First-principles data

crystal; system; theory; remark; result
w-AlN:(Be,O) with Be substituting 8.33% of cations and O substituting 8.33% of anions; stress-free, Al44Be4N44O4 SQS supercell, one configuration, monodomain; r²SCAN; the same calculation in r2SCAN+rVV10 missed its lab check; "piezoelectric strain coefficient d33 5.1 pm/V; piezoelectric strain coefficient d31 -1.8 pm/V; piezoelectric strain coefficient d15 -1.9 pm/V; d33,f with in-plane substrate clamping, along c 4.12 pm/V"
isolated neutral Ga–Ag diatomic system; pair energy minus the sum of the isolated-atom energies, lowest state found; scalar-relativistic Hartree-Fock; not checked against measurements; "interaction potential at an internuclear distance of 1.3 Å 42.14 eV; interaction potential at an internuclear distance of 1.4 Å 26.85 eV; interaction potential at an internuclear distance of 1.5 Å 17.22 eV; interaction potential at an internuclear distance of 1.6 Å 11.09 eV; interaction potential at an internuclear distance of 1.8 Å 4.559 eV; interaction potential at an internuclear distance of 2 Å 1.710 eV"
amorphous ternary oxide containing indium and zinc in a mole ratio of 2 to 1; "In atom (neighbours O at 2.02, 2.04, 2.29, 2.30 and 2.31 Å; nearest metal Zn at 3.11 Å; 5.12 Å from the defect) at an O vacancy holding one H (charge 0; as H on metal; the missing O was bonded to 3 In; nearest metals In at 1.7 Å, Zn at 2.4 Å, In at 2.5 Å, Zn at 2.5 Å and Zn at 3.2 Å)"; LAK on r²SCAN geometries; "a learned potential made the glass; the structure isn't a minimum in HSE06; it may ionize in a larger cell; this form is never the stable one in HSE06"; "site-projected s spin magnetisation (PAW sphere) 0.001 electrons; α minus β p-electron population in the atom's PAW sphere 0.000 electrons; d-projected spin population within the atomic PAW sphere 0.000 electrons"
Al/Ir-terminated IrAl(110) with adsorbed CHCHCCCHCHCC; -; r²SCAN+rVV10//rev-vdW-DF2; the same calculation in rev-vdW-DF2 missed its lab check; E_f (vs. CH4(g), H2(g)) 11.11 eV
Au single atom on defective free-standing 1H-MoSe2 monolayer with a four-atom vacancy (1 Mo + 3 neighbouring Se) cut from the upper side; in its adsorbed configuration, reached from the upper face; r²SCAN+rVV10; this method missed its lab check; height relative to the layer mid-plane (negative below) 1.40 Å
SiCl3OC(CH3)(CHC(CH3)(O)) adsorbed on Si-terminated MnP-type RhSi(011) (axes b < a < c); -; detailed balance with unit sticking on optB88-vdW//rev-vdW-DF2; "the same calculation in rev-vdW-DF2 missed its lab check on binding energies; a lower, chelated state may have been missed"; "log10(k_des/s⁻¹) at 200 °C -4.8; log10(k_des/s⁻¹) at 300 °C -0.6; log10(k_des/s⁻¹) at 400 °C 2.3"
gaseous TeHF; name: fluorohydridotellurium; ωB97M-V//ωB97X-D3(BJ); -; "energy of the relaxed cation relative to the cation at the neutral geometry -0.06 eV; E(anion//anion) − E(anion//neutral) -0.63 eV"
Co substituting for Al at the Σ3 (111)[1-10] symmetric tilt grain boundary in CsCl-type RuAl; 6.49 solutes per nm² of boundary; PBEsol + Landauer transport; "the same calculation in r2SCAN missed its lab check on pure metals' clean boundaries; what a magnetic solute adds depends strongly on the functional; may not be converged; its magnetic state is unsure"; "AR_↑ 5.36 fΩ m²; RA of the spin-down channel alone 3.49 fΩ m²"